DFT results

formula, case, theory, remark, result
bare Ru(0001) surface, "etch step CF4(g) → CF3 (on 1 Ru) + F (on 3 Ru) (CF4 breaking its C-F bond), 1.01 nm² surface cell", transition-state theory on r2SCAN+rVV10, not checked against measurements, "log10(rate/s⁻¹) per free site, from the gas at 1 Torr and 25 °C -20.7; log10(rate/s⁻¹) per free site, from the gas at 1 Torr and 250 °C -10.0; log10(rate/s⁻¹) per free site, from the gas at 1 Torr and 600 °C -4.0; log10 of the first-order rate constant in s⁻¹ for reaction of the adsorbed reactant at 25 °C -14.4; log10 of the first-order rate constant in s⁻¹ for reaction of the adsorbed reactant at 250 °C -2.4; log10 of the first-order rate constant in s⁻¹ for reaction of the adsorbed reactant at 600 °C 4.0"
acetylacetone (enol) adsorbed on amorphous Si3N4 with 4.3 NH2 and 4.3 NH per nm², molecularly adsorbed at 0.86 per nm², RPBE-D3//r2SCAN+rVV10, "not checked against measurements; one small patch, and a learned potential made the glass; the surface is metastable, as it has a lower form", adsorption energy E_ads (negative = exothermic) -0.71 eV
gaseous [ZnCl2]2, name: zinc dichloride dimer, PBE0-D3(BJ)//ωB97X-D3(BJ), not checked against measurements, adiabatic ionisation potential (AIP) 10.80 eV; vertical electron affinity (VEA) 0.71 eV; adiabatic EA with rearrangement of the anion 1.90 eV; E(neutral) − E(anion) at the rearranged anion geometry 3.60 eV
Ta(NMe2)5 adsorbed on bare Mo(110), "coverage 0.89 per nm², reacted: split into TaC8H24N4 (on Mo) and C2H6N (on Mo), 1 Ta-N bond opened", r2SCAN+rVV10, this method missed its lab check; other products may be lower, reactive adsorption energy from the gas (negative if exothermic) -3.11 eV